Computed values

HfNiCuAl (F-43m, #216)
functional: SCAN
electronic density of states near the Fermi level (within about 0.2 eV): 0.408 states/eV per atom
average Fermi velocity: 4.461 10⁵ m/s

germanium telluride (GeTe) (P3m1, #156)
functional: rVV10
electronic density of states near the Fermi level (within about 0.2 eV): 0.113 states/eV per atom

ZrMoS3Te (P3m1, #156)
functional: BEEF-vdW
electronic density of states near the Fermi level (within about 0.2 eV): 0.722 states/eV per atom
largest single-site spin moment (m_max): 0.000 Bohr magnetons

Ga2Al2AsSb3 (P3m1), +2% biaxial strain in the (11-20) plane, other dimensions held
functional: DFT (PBEsol)
electronic density of states near the Fermi level (within about 0.2 eV): 0.034 states/eV per atom
strain energy Es: 8.797 meV per atom
average in-plane stress (σxx + σyy)/2 (tensile > 0): 2.468 GPa

TaNbCN (P-6m2, #187)
functional: DFT (PBEsol)
electronic density of states near the Fermi level (within about 0.2 eV): 0.495 states/eV per atom
shear modulus (VRH average): 190.6 GPa
Young's modulus E in the Hill approximation: 477.2 GPa
elastic tensor component C11: 575.3 GPa
elastic tensor component C12: 201.1 GPa
elastic tensor component C13: 130.3 GPa

NbTi2Mo (Fm-3m, #225)
functional: rSCAN
electronic density of states near the Fermi level (within about 0.2 eV): 1.803 states/eV per atom
average Fermi velocity: 4.018 10⁵ m/s

Co2Ge2Si (P-3m1)
functional: DFT-LDA
electronic density of states near the Fermi level (within about 0.2 eV): 0.473 states/eV per atom

PbCdSnTe3 (Imm2, #44)
functional: DFT (r2SCAN)
electronic density of states near the Fermi level (within about 0.2 eV): 0.104 states/eV per atom

NiAg4Sn (C2/m)
functional: BEEF-vdW
electronic density of states near the Fermi level (within about 0.2 eV): 0.404 states/eV per atom

CaHfCu2 (P4/mmm)
functional: DFT (r2SCAN)
electronic density of states near the Fermi level (within about 0.2 eV): 0.680 states/eV per atom
average Fermi velocity: 3.773 10⁵ m/s
intraband plasma frequency ωp (isotropic average): 4.241 eV
ħω_p,ab: 4.909 eV
c-axis Drude plasma frequency: 2.401 eV
mean ρ0 × λ over crystal directions: 13.38 10⁻¹⁶ Ω m²

Sc2RhSn (P4/mmm)
functional: optPBE-vdW
electronic density of states near the Fermi level (within about 0.2 eV): 0.585 states/eV per atom
average Fermi velocity: 4.002 10⁵ m/s

FePt2Cd (P4/mmm, #123)
functional: PBEsol+SOC
electronic density of states near the Fermi level (within about 0.2 eV): 0.678 states/eV per atom
largest single-site spin moment (m_max): 3.020 Bohr magnetons
maximum magnitude of the site-projected orbital moment: 0.059 Bohr magnetons

MnCuZn6 (P4/mmm, #123)
functional: r2SCAN+rVV10
electronic density of states near the Fermi level (within about 0.2 eV): 0.267 states/eV per atom
spin polarisation near the Fermi level: -24.38 %
largest single-site spin moment (m_max): 3.613 Bohr magnetons

BaSrCuAs2 (Cmc2_1, #36)
functional: PBEsol+D3(BJ)
electronic density of states near the Fermi level (within about 0.2 eV): 0.611 states/eV per atom

V3Au2 (I4/mmm, #139), on the lattice of Ta3Au2
functional: DFT (PBEsol)
electronic density of states near the Fermi level (within about 0.2 eV): 0.997 states/eV per atom
spin polarisation near the Fermi level: -2.42 %
largest single-site spin moment (m_max): 0.518 Bohr magnetons

Sr3CuAg2As3 (R32, #155)
functional: HSE12s
electronic density of states near the Fermi level (within about 0.2 eV): 0.051 states/eV per atom

Sn4Ge3Si3 (Imm2, #44)
functional: DFT (PBEsol)
electronic density of states near the Fermi level (within about 0.2 eV): 0.067 states/eV per atom

MgIr2Sn2 (P-3m1, #164)
functional: optB88-vdW
electronic density of states near the Fermi level (within about 0.2 eV): 0.408 states/eV per atom

CuAuSn8 (C222)
functional: DFT (r2SCAN)
electronic density of states near the Fermi level (within about 0.2 eV): 0.415 states/eV per atom

Ge3STe5 (P3m1, #156)
functional: DFT-LDA
remark: doubtful
electronic density of states near the Fermi level (within about 0.2 eV): 0.464 states/eV per atom

Mo2BP (P6_3/mmc, #194)
functional: revTPSS
electronic density of states near the Fermi level (within about 0.2 eV): 0.599 states/eV per atom

TaMoCN (Pmn2_1, #31)
functional: rev-vdW-DF2
electronic density of states near the Fermi level (within about 0.2 eV): 0.390 states/eV per atom

TiCu4Al (Cmmm, #65)
functional: optB86b-vdW
electronic density of states near the Fermi level (within about 0.2 eV): 0.312 states/eV per atom

Mo2CuAl (P4/mmm, #123)
functional: r2SCAN+rVV10
electronic density of states near the Fermi level (within about 0.2 eV): 0.449 states/eV per atom
average Fermi velocity: 5.962 10⁵ m/s